An ultrathin sheet of O3-cobalt(IV) oxide (4 monolayers) was studied in rVV10, where its electronic density of states near the Fermi level (within about 0.2 eV) equals 0.816 states/eV per atom, its spin polarization around the Fermi energy equals -69.94 % and its highest spin moment of any atom equals 0.711 μ_B.
tetragonal GaIn₂P₂Sb(100) surface (I4̄m2) (t_film = 10.5 Å) was studied in r2SCAN+rVV10, where its electron affinity χ equals 4.1 eV.
Within SCAN+rVV10, a rhodium-on-palladium substitution in cubic InPd₃ (Pm3̄m) (1-in-24 replacement) (remark: doubtful: it includes the strain energy of another functional's geometry) is found to have a substitutional energy of 0.7 eV.
tetragonal Al₃Ti₂(110) surface (P4/m) (t_film = 4.4 Å) was studied in PET-OMat-S (machine-learned potential), where its surface energy per unit area equals 2.0 J m-2.
Within DFT (r2SCAN), a lithium-on-zinc substitution in tetragonal InZnCo₂Ir₂Ti₂ (P4̄m2) (1-in-4 replacement) is found to have an electronic density of states near the Fermi level (within about 0.4 eV) of 0.416 states/eV per atom, a spin polarization around the Fermi energy of 22.92 %, a total magnetization of the cell of 4.277 μ_B and a highest spin moment of any atom of 1.210 μ_B.
Within rSCAN, tetragonal ordered MgS₀.₅Se₀.₅(110) surface (I4̄2d) (t_film = 12.3 Å) (remark: doubtful: it includes the strain energy of another functional's geometry) is found to have a surface energy per unit area of 0.6 J m-2.
Within DFT (LDA), a neutral nickel monovacancy (next to 4 Ge and 8 Ni) in tetragonal Ni₆TiGe (P4/mmm) (32-atom supercell) is found to have an electronic density of states near the Fermi level (within about 0.4 eV) of 0.571 states/eV per atom.
Within PET-MAD-S 1.6 (machine-learned potential), a magnesium-on-aluminum substitution in orthorhombic AlGa₂N₂As (Imm2) (1-in-5 replacement) is found to have a substitutional energy of -0.2 eV.
A gallium-on-germanium substitution (site 4 of 6) in monoclinic ordered GeS₀.₁₂₅Se₀.₈₇₅ (Pm) (Ga doping level: 12.5%) was studied in hybrid DFT (HSE06), where its computed widest gap in the density of states around EF equals 0.721 eV and its computed E_LUMO − E_HOMO equals 0.000 eV.
tetragonal SnScTe (P4/nmm) was studied in DFT (LDA), where its average volume per atom equals 23 Å³/atom.
Within r2SCAN+rVV10, an ultrathin sheet of monoclinic CdPb₂O₂Cl₂ (C2/m) (1 monolayer) is found to have a mean nearest-neighbour distance of 2.358 Å, an out-of-plane distance between the outermost atoms of 3.752 Å, an a of 3.793 Å and a lattice parameter b of 12.29 Å.
A strontium-on-sodium substitution (site 1 of 2) in rhombohedral Na₂KSbCl₆ (R3) (1-in-8 replacement) was studied in DFT (r2SCAN), where its substitutional energy equals -0.7 eV.
tetragonal Al₂Rh₃Fe(101) surface (P4/mmm) (t_film = 11.2 Å) was studied in DFT (r2SCAN), where its mean nearest-neighbour distance equals 2.511 Å, its film thickness (nucleus to nucleus) equals 10.04 Å and its smallest interatomic separation equals 2.437 Å.
Within DFT-PBEsol, a neutral fluorine monovacancy in trigonal CuSrNaF₆ (P312) (27-site supercell, all Δμ = 0 relative to the elemental phases) is found to have a defect formation enthalpy ΔHf of 2.1 eV.
A neutral interstitial hydrogen atom in trigonal Sn₂Sc₆O (P3̄m1) (27-atom supercell) was studied in DFT (r2SCAN), where its maximum change in position of a host atom equals 0.008 Å.
α-tellurium(IV) oxide(100) surface (P4₁2₁2) (t_film = 9.7 Å) was studied in hybrid DFT (HSE06), where its surface energy per unit area equals 0.4 J m-2.
Within DFT-PBEsol, a molybdenum-on-tin substitution in chalcopyrite zinc tin diphosphide (I4̄2d) (1-in-10 replacement) is found to have a total magnetization of the cell of 2 μ_B and a highest spin moment of any atom of 1.034 μ_B.
A germanium-on-phosphorus substitution in monoclinic HfSrP₂O₈ (C2/m) (1-in-6 replacement) was studied in DFT (r2SCAN), where its substitutional energy equals 5.2 eV.
The (110) surface of half-Heusler HfRhAs (F-43m) (10.6 Å film) was studied in r2SCAN+SOC, where its surface energy per unit area equals 1.9 J m-2.
Within DFT (r2SCAN), a neutral Ge vacancy (next to 2 Ni and 7 Pt) in Pt5NiGe3 (Cm) (27-atom cell, from the pure elements) is found to have a defect formation enthalpy ΔHf of 2.3 eV.
Within r2SCANh, Pb4MgS3Se2 (I4mm) is found to have a computed bandgap energy of 1.6 eV.
trigonal TaVCSe₂ (P3m1) was studied in r2SCAN+D3(BJ), where its enthalpy of formation equals -0.8 eV per atom.
Within MACE-MPA-0 (machine-learned potential), a neutral manganese-on-platinum antisite in tetragonal Ni₂PtMn (P4/mmm) (32-site supercell, all Δμ = 0 relative to the elemental phases) is found to have a defect formation enthalpy ΔHf of 1.2 eV.
Within HSE06+D3(BJ), an ultrathin sheet of orthorhombic MoTaTe₄ (Pmn2₁) (2 monolayers) (remark: doubtful) is found to have a work function Φ of 5.1 eV.